Computed values

When the recoil ejection of Hf from the surface of bare m-HfO₂(1̄11) surface (17.38 eV primary knock-on atom Hf, 0.91 Å deeper than the outermost atom, 6 Hf–O bonds to the slab, directed along the normal toward vacuum, 1.31 nm² cell, 0 K, one simulation) is calculated with r2SCAN molecular dynamics, the force pulling the Hf back (at 143.48 fs) is 3.39 eV/Å, the force pulling the Hf back (at 187.42 fs) is 0.95 eV/Å and the force pulling the Hf back (at 246.3 fs) is 0.55 eV/Å.